When Au on Hf's site in monoclinic HfO2 (P21/c) (charge -2, spin 1/2, about C1 symmetry, nucleus: Hf with 7 O at 1.99 to 2.27 Å, 3.66 Å from the atom with the most spin) is calculated with hybrid DFT (HSE06) (remark: hardly checked against measurements for such a metal; the isotropic part lacks core polarization), the isotropic hyperfine coupling constant of ¹⁷⁷Hf is 8.51 MHz and the dipolar ¹⁷⁷Hf hyperfine coupling constant T (A∥ = a_iso + 2T) is 0.74 MHz.